Simulation summary

stibnite (antimony trisulfide)
functional: r2SCAN+rVV10 and r2SCAN
frequency of the most intense Raman mode: 285 1/cm
integrated intensity of the strongest Raman line as a percentage of the total: 16
Raman efficiency of the strongest peak: 12000 ×10⁻⁹ per cm per sr
Raman scattering efficiency integrated over the whole spectrum: 79000 ×10⁻⁹ per cm per sr
average ion-clamped dielectric constant: 11.14
lab value: electronic permittivity 9.5 (along c, 320 K, infrared reflectance)

Ag2ZnSiO4 (space group I-4)
functional: DFT (r2SCAN)
frequency of the most intense Raman mode: 854 1/cm
integrated intensity of the strongest Raman line as a percentage of the total: 69
Raman efficiency of the strongest peak: 170 ×10⁻⁹ per cm per sr
Raman scattering efficiency integrated over the whole spectrum: 250 ×10⁻⁹ per cm per sr
average ion-clamped dielectric constant: 4.09

tungsten ditelluride (space group P6̄m2)
functional: r2SCAN+rVV10 and r2SCAN
frequency of the most intense Raman mode: 183 1/cm
integrated intensity of the strongest Raman line as a percentage of the total: 89
Raman efficiency of the strongest peak: 3700 ×10⁻⁹ per cm per sr
Raman scattering efficiency integrated over the whole spectrum: 4200 ×10⁻⁹ per cm per sr
average ion-clamped dielectric constant: 13.54

ZnCdSe₂ (space group P4̄m2)
functional: r2SCAN+rVV10 and r2SCAN
frequency of the most intense Raman mode: 52 1/cm
integrated intensity of the strongest Raman line as a percentage of the total: 77
Raman efficiency of the strongest peak: 500 ×10⁻⁹ per cm per sr
Raman scattering efficiency integrated over the whole spectrum: 660 ×10⁻⁹ per cm per sr
average ion-clamped dielectric constant: 6.50

orthorhombic SiP2 (space group Pbam)
functional: r2SCAN+rVV10 and r2SCAN
frequency of the most intense Raman mode: 301 1/cm
integrated intensity of the strongest Raman line as a percentage of the total: 26
Raman efficiency of the strongest peak: 4100 ×10⁻⁹ per cm per sr
Raman scattering efficiency integrated over the whole spectrum: 16000 ×10⁻⁹ per cm per sr
average ion-clamped dielectric constant: 8.62

GaRhTiMg (space group F4̄3m)
functional: DFT (r2SCAN)
frequency of the most intense Raman mode: 209 1/cm
integrated intensity of the strongest Raman line as a percentage of the total: 97
Raman efficiency of the strongest peak: 8800 ×10⁻⁹ per cm per sr
Raman scattering efficiency integrated over the whole spectrum: 9000 ×10⁻⁹ per cm per sr
average ion-clamped dielectric constant: 21.55

BaAu2SiSe3S (space group P1)
functional: r2SCAN+rVV10 and r2SCAN
frequency of the most intense Raman mode: 253 1/cm
integrated intensity of the strongest Raman line as a percentage of the total: 29
Raman efficiency of the strongest peak: 1700 ×10⁻⁹ per cm per sr
Raman scattering efficiency integrated over the whole spectrum: 6000 ×10⁻⁹ per cm per sr
average ion-clamped dielectric constant: 6.60

Ca₂Sr₂SbAsO (space group I4mm)
functional: r2SCAN+rVV10 and r2SCAN
frequency of the most intense Raman mode: 128 1/cm
integrated intensity of the strongest Raman line as a percentage of the total: 42
Raman efficiency of the strongest peak: 250 ×10⁻⁹ per cm per sr
Raman scattering efficiency integrated over the whole spectrum: 610 ×10⁻⁹ per cm per sr
average ion-clamped dielectric constant: 7.08

Al₆Ca₄O₁₂Te (space group I4̄3m)
functional: DFT (r2SCAN)
frequency of the most intense Raman mode: 143 1/cm
integrated intensity of the strongest Raman line as a percentage of the total: 38
Raman efficiency of the strongest peak: 62 ×10⁻⁹ per cm per sr
Raman scattering efficiency integrated over the whole spectrum: 170 ×10⁻⁹ per cm per sr
average ion-clamped dielectric constant: 2.88

Ga₂La₄O₉ (space group P2₁/c)
functional: DFT (r2SCAN)
frequency of the most intense Raman mode: 344 1/cm
integrated intensity of the strongest Raman line as a percentage of the total: 10
Raman efficiency of the strongest peak: 49 ×10⁻⁹ per cm per sr
Raman scattering efficiency integrated over the whole spectrum: 470 ×10⁻⁹ per cm per sr
average ion-clamped dielectric constant: 3.73

Rb₆Si₁₀O₂₃ (space group Amm2)
functional: DFT (r2SCAN)
frequency of the most intense Raman mode: 542 1/cm
integrated intensity of the strongest Raman line as a percentage of the total: 32
Raman efficiency of the strongest peak: 25 ×10⁻⁹ per cm per sr
Raman scattering efficiency integrated over the whole spectrum: 79 ×10⁻⁹ per cm per sr
average ion-clamped dielectric constant: 2.37

AlScSe₃ (space group Ama2)
functional: r2SCAN+rVV10 and r2SCAN
frequency of the most intense Raman mode: 81 1/cm
integrated intensity of the strongest Raman line as a percentage of the total: 21
Raman efficiency of the strongest peak: 740 ×10⁻⁹ per cm per sr
Raman scattering efficiency integrated over the whole spectrum: 3400 ×10⁻⁹ per cm per sr
average ion-clamped dielectric constant: 5.92

In2Te2Se (space group I41md)
functional: r2SCAN+rVV10 and r2SCAN
frequency of the most intense Raman mode: 137 1/cm
integrated intensity of the strongest Raman line as a percentage of the total: 43
Raman efficiency of the strongest peak: 4300 ×10⁻⁹ per cm per sr
Raman scattering efficiency integrated over the whole spectrum: 10000 ×10⁻⁹ per cm per sr
average ion-clamped dielectric constant: 6.02

SrLa2Se4 (space group I-42d)
functional: r2SCAN+rVV10 and r2SCAN
frequency of the most intense Raman mode: 113 1/cm
integrated intensity of the strongest Raman line as a percentage of the total: 39
Raman efficiency of the strongest peak: 720 ×10⁻⁹ per cm per sr
Raman scattering efficiency integrated over the whole spectrum: 1900 ×10⁻⁹ per cm per sr
average ion-clamped dielectric constant: 7.43

Mo₂WSe₂S₄ (space group P3m1)
functional: r2SCAN+rVV10 and r2SCAN
frequency of the most intense Raman mode: 255 1/cm
integrated intensity of the strongest Raman line as a percentage of the total: 30
Raman efficiency of the strongest peak: 1300 ×10⁻⁹ per cm per sr
Raman scattering efficiency integrated over the whole spectrum: 4300 ×10⁻⁹ per cm per sr
average ion-clamped dielectric constant: 11.34

Mo₂Sr₃N₆ (space group Imm2)
functional: DFT (r2SCAN)
frequency of the most intense Raman mode: 908 1/cm
integrated intensity of the strongest Raman line as a percentage of the total: 23
Raman efficiency of the strongest peak: 1500 ×10⁻⁹ per cm per sr
Raman scattering efficiency integrated over the whole spectrum: 6400 ×10⁻⁹ per cm per sr
average ion-clamped dielectric constant: 6.39

double perovskite DySr₂SbO₆
functional: DFT (r2SCAN)
frequency of the most intense Raman mode: 747 1/cm
integrated intensity of the strongest Raman line as a percentage of the total: 42
Raman efficiency of the strongest peak: 110 ×10⁻⁹ per cm per sr
Raman scattering efficiency integrated over the whole spectrum: 260 ×10⁻⁹ per cm per sr
average ion-clamped dielectric constant: 3.72

MgZn2WN4 (space group I-42m)
functional: DFT (r2SCAN)
frequency of the most intense Raman mode: 899 1/cm
integrated intensity of the strongest Raman line as a percentage of the total: 74
Raman efficiency of the strongest peak: 960 ×10⁻⁹ per cm per sr
Raman scattering efficiency integrated over the whole spectrum: 1300 ×10⁻⁹ per cm per sr
average ion-clamped dielectric constant: 5.86

Sr2Si5N8 (space group Pmn21)
functional: DFT (r2SCAN)
frequency of the most intense Raman mode: 1159 1/cm
integrated intensity of the strongest Raman line as a percentage of the total: 9
Raman efficiency of the strongest peak: 18 ×10⁻⁹ per cm per sr
Raman scattering efficiency integrated over the whole spectrum: 200 ×10⁻⁹ per cm per sr
average ion-clamped dielectric constant: 4.27

tetragonal BaO2 (space group I4/mmm)
functional: DFT (r2SCAN)
frequency of the most intense Raman mode: 908 1/cm
integrated intensity of the strongest Raman line as a percentage of the total: 97
Raman efficiency of the strongest peak: 150 ×10⁻⁹ per cm per sr
Raman scattering efficiency integrated over the whole spectrum: 150 ×10⁻⁹ per cm per sr
average ion-clamped dielectric constant: 3.36

Ba3SrCa2W2O12 (space group P1)
functional: DFT (r2SCAN)
frequency of the most intense Raman mode: 827 1/cm
integrated intensity of the strongest Raman line as a percentage of the total: 25
Raman efficiency of the strongest peak: 130 ×10⁻⁹ per cm per sr
Raman scattering efficiency integrated over the whole spectrum: 540 ×10⁻⁹ per cm per sr
average ion-clamped dielectric constant: 4.13

V2O5 (space group Fdd2)
functional: DFT (r2SCAN)
frequency of the most intense Raman mode: 1077 1/cm
integrated intensity of the strongest Raman line as a percentage of the total: 15
Raman efficiency of the strongest peak: 96 ×10⁻⁹ per cm per sr
Raman scattering efficiency integrated over the whole spectrum: 630 ×10⁻⁹ per cm per sr
average ion-clamped dielectric constant: 3.12
lab value: V2O5 (Pmmn): electronic permittivity 4

MgCu₂O₄ (space group I4₁/a)
functional: DFT (r2SCAN)
frequency of the most intense Raman mode: 532 1/cm
integrated intensity of the strongest Raman line as a percentage of the total: 60
Raman efficiency of the strongest peak: 10000 ×10⁻⁹ per cm per sr
Raman scattering efficiency integrated over the whole spectrum: 16000 ×10⁻⁹ per cm per sr
average ion-clamped dielectric constant: 9.08

In₂Cs₃Br₉ (space group P6₃/mmc)
functional: r2SCAN+rVV10 and r2SCAN
frequency of the most intense Raman mode: 159 1/cm
integrated intensity of the strongest Raman line as a percentage of the total: 32
Raman efficiency of the strongest peak: 340 ×10⁻⁹ per cm per sr
Raman scattering efficiency integrated over the whole spectrum: 1100 ×10⁻⁹ per cm per sr
average ion-clamped dielectric constant: 3.28